Simulation summary

According to a tunnelling model on r2SCAN (VASP, relaxed), In substituting for Si in plane 3 (site 2, 4 Si neighbors) at the a-Ti₀.₃₃Si₀.₆₇/Si interface, sample 3 has a log base 10 of the area-specific contact resistance in Ω cm² of -9.18. At the a tunnelling model on HSE06 + SOC level, the Al_Ge defect with 5 Ti, 1 Ge and 3 Si neighbours in amorphous Ti₀.₅₀(Si,Ge)0.50 at its contact with the Si₀.₅Ge₀.₅ substrate (site 17, wide sample 3) shows a log base 10 of the area-specific contact resistance in Ω cm² of -8.81. According to a tunnelling model on r2SCAN (our DFT code, unrelaxed), B substituting for Si in plane 3 (site 1, 4 Si neighbors) at the a-Ti₀.₅₀Si₀.₅₀/Si interface, sample 26 has a log base 10 of the area-specific contact resistance in Ω cm² of -9.00. According to a tunnelling model on r2SCAN (VASP, relaxed), P substituting for Si in plane 2 (site 1, 4 Si neighbors) at the a-Ni₀.₅₀Si₀.₅₀/Si interface, sample 3 has a log base 10 of the area-specific contact resistance in Ω cm² of -9.34. At the a tunnelling model on HSE06 + SOC level, Sb substituting for Si in plane 4 (site 1, 4 Si neighbors) at the a-Ti₀.₅₀Si₀.₅₀/Si interface, sample 11 shows a log base 10 of the area-specific contact resistance in Ω cm² of -9.42. At the a tunnelling model on HSE06 + SOC level, S substituting for Si in plane 4 (site 8, 4 Si neighbors) at the a-Ti₀.₅₀Si₀.₅₀/Si interface, wide sample 7 shows a log base 10 of the area-specific contact resistance in Ω cm² of -9.35. At the a tunnelling model on HSE06 + SOC level, Ga for Si in plane 3 (site 4, with 4 Si as neighbours) at a contact of amorphous Ti0.33Si0.67 on Si, sample 2 shows a log base 10 of the area-specific contact resistance in Ω cm² of -9.27. According to a tunnelling model on r2SCAN (VASP, unrelaxed), P substituting for Si in plane 2 (site 4, 4 Si neighbors) at the a-Pt₀.₅₀Si₀.₅₀/Si interface, sample 2 has a log base 10 of the area-specific contact resistance in Ω cm² of -9.29.